First-principles data

With r2SCAN, we obtain for Pd₂InGa₂ in No. 164 a 4s orbital population per Ga atom (occupied states) of 1.1, an occupied Ga 4s band centre relative to E_F of -6.45 eV, a 4p orbital population per Ga atom (occupied states) of 2.0 and an occupied Ga 4p band centre relative to E_F of -3.47 eV.